* Mo2C (Pbcn), La on Mo's site: r²SCAN QTAIM atomic charge q(La) 1.19 e, magnetic moment on the La atom 0 μB, defect relaxation volume 14.1 Å^3, minimum La-C distance 2.37 Å, minimum La-Mo distance 2.90 Å
* hexagonal TaN (P-62m), vacancy-mediated La diffusion, substitutional on the Ta site, paired with V_Ta: r²SCAN (remark: a structure wasn't relaxed in its final electronic state) Bader charge of La in the lowest-energy configuration 1.63 e, magnetic moment of the lanthanum atom in the minimum-energy configuration 0 μB, defect relaxation volume in the ground state 3.3 Å^3, nearest lanthanum-nitrogen separation in the lowest-energy state 2.53 Å, nearest lanthanum-tantalum separation in the lowest-energy state 3.11 Å